{"formula": "Al3InGa2Te4S4", "sg": "Pm, No. 6", "xc": "PBE", "remark": "doubtful: the cell and its end members may not have kept one structure", "energy of mixing from In2GaTe2S2 and Al2GaTe2S2 in the Pm structure [meV/atom]": 3.478}
{"formula": "AlInGaTe2S2", "sg": "Pm, No. 6", "xc": "r2SCAN", "remark": "doubtful: it includes the strain energy of another functional's geometry", "energy of mixing from In2GaTe2S2 and Al2GaTe2S2 in the Pm structure [meV/atom]": 15.95}